Simulation summary

Formula; Symmetry; Case; Functional; Result
rock-salt magnesia; -; interstitial zinc atom (Zn_i), electrically neutral; PBEsol; "radial distance R of the 3 nearest O atoms from Zn 1.96 Å; stretching force constant between zinc and each of its 3 nearest oxygen atoms 8.2 eV/Å²; shortest Zn–Mg interatomic distance 2.11 Å; Zn–Mg stretching force constant for the nearest Mg atom 14.7 eV/Å²"
alpha-Ga2O3; R-3c; interstitial Zn, charge +2; PBEsol; "radial distance R of the 6 nearest O atoms from Zn 2.05 Å; stretching force constant between zinc and each of its 6 nearest oxygen atoms 4.1 eV/Å²; radial distance R of the 2 nearest Ga atoms from Zn 2.35 Å; stretching force constant between zinc and each of its 2 nearest gallium atoms 8.3 eV/Å²"